Simulation summary

rev-vdW-DF2 gives MnNi [P-6m2, no. 187] (remark: not the ground state; doubtful) a density of states within about 0.2 eV of the Fermi level of 1.555 states/eV per atom and a mean Fermi velocity of 2.646 10⁵ m/s. PET-OMat-S (machine-learned potential) predicts that V2WRe [Fm-3m] has a bulk modulus of 260 GPa. PBE gives HfSi2Ta [R-3m, no. 166] (under uniaxial strain of +2% in the [11-20] direction, other dimensions fixed) a density of states within about 0.2 eV of the Fermi level of 0.535 states/eV per atom and a mean Fermi velocity of 4.708 10⁵ m/s. LAK gives NbSi2Ti [Immm, no. 71] (biaxial ε_∥ = +1%, (001) plane) a density of states within about 0.2 eV of the Fermi level of 0.408 states/eV per atom and a mean Fermi velocity of 5.971 10⁵ m/s.